First-principles data

Within PBEsol on r2SCAN+rVV10 geometries, a zero-bias junction of FE Hf0.5Zr0.5O2(001) (Pca2_1) with Hf-terminated HfN(111) on both sides (8 cation planes thick, ordered alloy, rock-salt HfN strained to fit the film, abrupt single-domain model, polarization counted from cubic fluorite, polarized from bottom to top, with one O moved from the film's outermost layer into the electrode at the top interface, one per 79 Å², neutral cell) (remark: the same calculation in r2SCAN+rVV10 missed its lab check; the electrode is strained by up to 5.3%; the film became distorted at an interface) is found to have an energy change on moving that oxygen atom into the electrode of 6.42 eV.